First-principles data

Compound, System, Method, Remark, Result
α-cristobalite SiO2(101) with 4.9 single silanols per nm², "etch step (*O)3Si(OH) + HF(g) → (*O)2SiF(OH) + *OH (HF breaking the Si-O back bond), 1.63 nm² cell", ωB97M-V//r2SCAN+rVV10, not checked against measurements, "adsorption energy before reaction (negative if bound) -0.63 eV; reaction energy (from the separated reactants to the product) 0.15 eV; reaction energy (from the separated reactants to the product, at the best site found) -0.41 eV"
clean Si(001) 2×1, "reaction PH3(g) → PH2* + H* (dissociative adsorption; PH2 goes to the Si atom and H to the P atom) at the two atoms of one dimer (bare Si and bare P), A = 2.36 nm² per surface cell", r2SCAN+rVV10, not checked against measurements; the adsorbed state is at another site, adsorption energy before reaction (negative if bound) -1.21 eV
Si(111) with one H bonded to every outermost Si atom, "etch step (*Si)SiCl3 + HCl(g) → *SiH + SiCl4(g) (HCl breaking the last Si-Si back bond), surface area of 1.15 nm² per cell", ωB97M-V//r2SCAN+rVV10, not checked against measurements, "adsorption energy before reaction (negative if bound) -0.21 eV; reaction energy (from the separated reactants to the separated products) -0.44 eV; reaction energy (from the separated reactants to the adsorbed products, before desorption) -0.66 eV; desorption energy of the gaseous product 0.23 eV"
H/Si₀.₅Ge₀.₅(100)-(2×1) at a coverage of one H on each dimer atom, "etch step (*Ge)(*GeH)(*Si)SiH + HF(g) → (*GeH)(*Si)SiHF + *GeH (HF breaking the Si-Ge back bond), silicon atom with starting bonds of 1.49 Å to hydrogen, 2.36 Å to silicon and 2.40 and 2.45 Å to germanium, losing the 2.40 Å bond, 1.22 nm² simulation cell", HSE06-D3(BJ)//r2SCAN+rVV10 with a ωB97M-V cluster correction, not checked against measurements; one random arrangement of the alloy, adsorption energy before reaction (negative if bound) -0.19 eV; reaction energy (from the separated reactants to the product) -0.38 eV
a-Si₃N₄ with 4.3 NH₂/nm² and 4.3 NH/nm², "etch step (*N)3Si(NH2) + HF(g) → (*N)3SiF + NH3(g) (HF replacing NH2), at the silicon atom originally bound to nitrogen at 1.72, 1.75, 1.77 and 1.77 Å, with the 1.72 Å bond being cleaved, 1.16 nm² slab model", r2SCAN+rVV10, "not checked against measurements; one patch of a glass that a learned potential made; one site of one small amorphous model; the surface is metastable, as it has a lower form", adsorption energy before reaction (negative if bound) -1.01 eV
"AlN(0001), with three F for every four top Al atoms", "etch step *AlF2 + HF(g) → *AlF2-F + H (on 1 N) (HF splitting its H-F bond), simulation cell of 1.00 nm²", r2SCAN+rVV10, not checked against measurements; the polar slab has an unscreened field, adsorption energy before reaction (negative if bound) -1.76 eV
"fluorinated wurtzite ZnO(10-10), with 11.9 F per nm²", "ligand transfer F* + SnCl4 → Cl* + SnFCl3, which hands Cl to a top Zn atom (originally bonded to 4 F and 1 O), 1.34 nm² cell", r2SCAN+rVV10, "not checked against measurements; the surface is metastable, as it has a lower form", "adsorption energy before reaction (negative if bound) -1.10 eV; reaction energy (from the separated reactants to the separated products) -0.26 eV; reaction energy (from the separated reactants to the adsorbed products, before desorption) -1.36 eV; desorption energy of the gaseous product 1.10 eV"
a-Al₂O₃ with 7.2 F atoms/nm², "etch step *AlF + HF(g) → *AlF-F + H (on 1 O) (HF splitting its H-F bond), at a site with one Al that starts bonded to F at 1.78, O at 1.80, O at 1.88, O at 1.88 and O at 1.88 Å, 1.11 nm² cell", RPBE//r2SCAN+rVV10, "not checked against measurements; one patch of a glass that a learned potential made; one site of one small amorphous model; the surface is metastable, as it has a lower form", adsorption energy before reaction (negative if bound) -0.62 eV
Pd(111) at zero adsorbate coverage, "etch step CHF3(g) → CHF2 (on 1 Pd) + F (on 3 Pd) (CHF3 breaking its C-F bond), surface area of 1.05 nm² per cell", RPBE//r2SCAN+rVV10, not checked against measurements; its electronic state is in doubt, adsorption energy before reaction (negative if bound) 0.22 eV; reaction energy (from the separated reactants to the product) 1.30 eV
hydrogen-terminated germanium (110) with one Ge-H bond per top-layer atom, "etch step (*Ge)(*GeH)2GeH + H2O(g) → (*Ge)(*GeH)GeH(OH) + *GeH2 (H2O breaking the Ge-Ge chain bond), simulation cell of 1.36 nm²", HSE06-D3(BJ)//r2SCAN+rVV10, not checked against measurements, adsorption energy before reaction (negative if bound) -0.13 eV; reaction energy (from the separated reactants to the product) 1.04 eV
clean GaAs(111)B-2×2, "reaction In(CH3)3(g) → In(CH3)2* + CH3* (dissociative adsorption) at two atoms of one trimer (bare As and bare As), 1.66 nm² cell", rev-vdW-DF2//r2SCAN+rVV10, not checked against measurements, "adsorption energy before reaction (negative if bound) -0.50 eV; reaction energy (from the separated reactants to the product, at the best site found) -0.98 eV"
"clean Si₀.₇₅Ge₀.₂₅(001)-(2×1), coherently strained to the Si lattice constant (−1.0%)", "reaction SiH2Cl2(g) → SiHCl2* + H* (dissociative adsorption; SiHCl2 goes to the Ge atom and H to the Si atom) at the two atoms of one dimer (bare Si and bare Ge), A = 2.36 nm² per surface cell", rev-vdW-DF2//r2SCAN+rVV10, not checked against measurements; one random arrangement of the alloy, adsorption energy before reaction (negative if bound) -0.46 eV; reaction energy (from the separated reactants to the product) -1.83 eV
bare bixbyite In2O3(111), "etch step F2(g) → F (on 1 In and 1 O) + F (on 2 In) (F2 breaking its F-F bond), 1.78 nm² cell", RPBE//r2SCAN+rVV10, not checked against measurements, adsorption energy before reaction (negative if bound) -0.19 eV; reaction energy (from the separated reactants to the product) -2.19 eV
amorphous InGaZnO₄ with an areal OH density of 6.9 groups/nm², "reaction O-AlMe2* + H2O → O-AlMe(OH)* + CH4 (co-reactant's ligand exchange; following O-H* + AlMe3 → O-AlMe2* + CH4; the grafted Al is bonded to one O and one OH of the surface), A = 1.16 nm² per surface cell", rev-vdW-DF2//r2SCAN+rVV10, not checked against measurements; one patch of a glass that a learned potential made, "adsorption energy before reaction (negative if bound) -0.77 eV; reaction energy (from the separated reactants to the separated products, at the best site found) -1.72 eV"
clean surface of amorphous HfO₂, "etch step HF(g) → F (on 1 Hf) + H (on 1 O) (HF splitting its H-F bond, starting over Hf and O), surface area of 1.19 nm² per cell", ωB97M-V//r2SCAN+rVV10, not checked against measurements; one patch of a glass that a learned potential made, adsorption energy before reaction (negative if bound) -0.47 eV; reaction energy (from the separated reactants to the product) -2.45 eV
clean rutile TiO₂(110) surface, "etch step F2(g) → F (on 1 O) + F (on 1 Ti) (F2 breaking its F-F bond), surface area of 1.15 nm² per cell", RPBE//r2SCAN+rVV10, not checked against measurements; sensitive to the slab's thickness, adsorption energy before reaction (negative if bound) 0.14 eV; reaction energy (from the separated reactants to the product) -1.95 eV